PBE0-D3(BJ)//ωB97X-D3(BJ) gives the gas-phase dissociative electron attachment e⁻ + Si(OMe)(OEt) → Si(OMe)⁻ + OEt (remark: not checked against measurements; a structure keeps a stray imaginary mode) a 0 K thermochemical threshold energy of 3.93 eV.
RPBE gives a Si dangling bond (backed by two Si and one O) near the interface of HfO2/SiO2 on Si(001) (0.6 Å into the Si from interface 1, the upper (001) face of Si against SiO2, total charge 0, reaction: Si• + H2 → Si-H + H) (remark: one path at one site in one model; the released atom ends up bonded, not free; the same calculation in HSE06 missed its lab check) a ΔE‡ (forward) of 1.18 eV, a reverse activation energy of 0.58 eV and an energy difference between final and initial states, E_f − Ei of 0.60 eV.
rev-vdW-DF2//r²SCAN+rVV10 predicts that the reaction O-H* + HfCp2Me2 → O-Hf(C5H5)2Me* + CH4 (HfCp2Me2 = bis(cyclopentadienyl)dimethylhafnium) at a full inhibitor layer of butylphosphonic acid (bound by BuPO3H2 + OH* → PC4H10O3* + H2O; 3.4 per nm²), less one molecule per cell, on a-SiO2 with an OH site density of 4.1 sites/nm² (1.45 nm² cell) (remark: not checked against measurements; a spectator ligand has slipped on or left its metal; one patch of a glass that a learned potential made; the slab has a lower form) has an E(adsorbed products) − E(separated reactants) of -0.65 eV and a reaction energy to the fully separated products, referenced to the separated reactants of -0.97 eV.
r2SCAN meta-GGA gives the N vacancy at the coherent twin boundary through the cations on (111) in NZr (space group Fm-3m) (remark: not checked against measurements; the reference site may not be converged) a segregation energy at the site closest to the fault plane (negative = bound) of 0.000 eV.